DFT-r2SCAN gives β-OsP$_4$ [P$\bar{1}$] (calculated at 600 K) a lattice thermal conductivity within one 100 nm grain (a) of 6.4 W/(m K), a lattice thermal conductivity within one 100 nm grain (b) of 6.5 W/(m K) and a lattice thermal conductivity within one 100 nm grain (c) of 6.4 W/(m K).
r²SCAN+rVV10 predicts that Sc$_3$In$_3$ZrSe$_8$ [R$\bar{3}$m] (calculated at 300 K) has a lattice thermal conductivity within one 100 nm grain (a) of 1.1 W/(m K), a lattice thermal conductivity within one 100 nm grain (b) of 1.1 W/(m K) and a lattice thermal conductivity within one 100 nm grain (c) of 0.34 W/(m K).
r²SCAN+U+rVV10 predicts that Ni3(PO4)2·8H2O [C2/m] (at 300 K) has a lattice thermal conductivity within one 100 nm grain (a) of 3.7 W/(m K), a lattice thermal conductivity within one 100 nm grain (b) of 1.7 W/(m K) and a lattice thermal conductivity within one 100 nm grain (c) of 5.9 W/(m K).
DFT-r2SCAN predicts that InAlRuO$_6$ [P$\bar{3}$1c] (calculated at 600 K) (remark: metallic, and in good metals electrons carry most of the heat; the lattice part leaves out scattering by electrons, so may be too high) has a lattice thermal conductivity within one 100 nm grain (a) of 3.7 W/(m K), a lattice thermal conductivity within one 100 nm grain (b) of 3.7 W/(m K) and a lattice thermal conductivity within one 100 nm grain (c) of 3.1 W/(m K).
r²SCAN+rVV10 gives ZnIn$_2$SeS$_3$ [P1] (calculated at 600 K) a lattice thermal conductivity within one 100 nm grain (a) of 1.8 W/(m K), a lattice thermal conductivity within one 100 nm grain (b) of 1.8 W/(m K) and a lattice thermal conductivity within one 100 nm grain (c) of 2.1 W/(m K).
r²SCAN+rVV10 predicts that EuIBr [Pnma] (calculated at 300 K) has a lattice thermal conductivity within one 100 nm grain (a) of 0.77 W/(m K), a lattice thermal conductivity within one 100 nm grain (b) of 0.75 W/(m K) and a lattice thermal conductivity within one 100 nm grain (c) of 0.70 W/(m K).
r²SCAN+U gives ZnMnF4 [P21/c] (at 300 K) a lattice thermal conductivity within one 100 nm grain (a) of 4.4 W/(m K), a lattice thermal conductivity within one 100 nm grain (b) of 4.1 W/(m K) and a lattice thermal conductivity within one 100 nm grain (c) of 4.5 W/(m K).
DFT-r2SCAN predicts that CuGe$_2$P$_3$ [Cc] (calculated at 600 K) has a lattice thermal conductivity within one 100 nm grain (a) of 8.2 W/(m K), a lattice thermal conductivity within one 100 nm grain (b) of 7.5 W/(m K) and a lattice thermal conductivity within one 100 nm grain (c) of 7.8 W/(m K).
r²SCAN+U predicts that BiMn(BO$_3$)$_2$ [P$\bar{1}$] (calculated at 600 K) has a lattice thermal conductivity within one 100 nm grain (a) of 2.6 W/(m K), a lattice thermal conductivity within one 100 nm grain (b) of 2.4 W/(m K) and a lattice thermal conductivity within one 100 nm grain (c) of 2.1 W/(m K).
DFT-r2SCAN predicts that HoWB$_4$ [Pbam] (calculated at 600 K) has a lattice thermal conductivity within one 100 nm grain (a) of 8.7 W/(m K), a lattice thermal conductivity within one 100 nm grain (b) of 7.2 W/(m K) and a lattice thermal conductivity within one 100 nm grain (c) of 8.2 W/(m K).
DFT-r2SCAN gives MgZnNI [Pnma] (at 600 K) a lattice thermal conductivity within one 100 nm grain (a) of 1.4 W/(m K), a lattice thermal conductivity within one 100 nm grain (b) of 1.4 W/(m K) and a lattice thermal conductivity within one 100 nm grain (c) of 0.97 W/(m K).
DFT-r2SCAN predicts that Ba$_7$Zr(BO$_3$)$_6$ [R$\bar{3}$] (calculated at 300 K) has a lattice thermal conductivity within one 100 nm grain (a) of 0.85 W/(m K), a lattice thermal conductivity within one 100 nm grain (b) of 0.85 W/(m K) and a lattice thermal conductivity within one 100 nm grain (c) of 1.0 W/(m K).